DFT results

| Compound | Theory | Remark | Dissociation energy D_0 [eV] |
|---|---|---|---|
| gas-phase dissociation V(tBu)Cl3⁻ (rearranged) → V(tBu)Cl2 + Cl⁻ | ωB97M-V//ωB97X-D3(BJ) | not checked against measurements | 3.08 |
| gas-phase dissociation SbH2(OSiMe3)⁻ → SbH2⁻ + OSiMe3 | ωB97M-V//ωB97X-D3(BJ) | not checked against measurements | 2.37 |
| isolated TaF₄(NiPr₂)⁺ dissociating to TaF₄ and NiPr₂⁺ in a rearranged form | ωB97M-V//ωB97X-D3(BJ) | not checked against measurements; the ion is at best metastable | -0.05 |
| gas-phase dissociation Se(tBu)2⁻ (in loosely held pieces) → Se(tBu) + tBu⁻ | ωB97M-V//ωB97X-D3(BJ) | not checked against measurements; the ion is at best metastable | 2.26 |